compound	symmetry	case	theory	remark	result
quartz (silicon dioxide)	P3221	Ge at the Si position neighboring P at the Si position, charge 0, spin 1/2, about C1 symmetry, nucleus: Ge with 4 O at 1.78 to 2.12 Å, part of the defect and with the most spin	PBEsol on HSE06 geometries	this charge is never the stable one	germanium-73 quadrupole coupling constant (QCC) 31.7 MHz; integrated spin magnetization in the atom's Voronoi volume 0.456 electrons
HfSiO4	I41/amd	P on Hf's site, in the growth that favours it most, with chemical potentials relative to the elements of 0 eV for P and -4.76 eV for Hf	r2SCAN with HSE06 band edges	not checked against measurements	formation energy E_f of the defect with charge +1 for a Fermi level at the top of the valence band 3.60 eV; formation energy E_f of the defect with charge 0 for a Fermi level at the top of the valence band 6.36 eV; formation energy E_f of the defect with charge -1 for a Fermi level at the top of the valence band 8.96 eV; formation energy E_f of the defect with charge -2 for a Fermi level at the top of the valence band 15.03 eV; formation energy E_f of the defect with charge -3 for a Fermi level at the top of the valence band 21.38 eV; formation energy (EF = Eg/2) 5.34 eV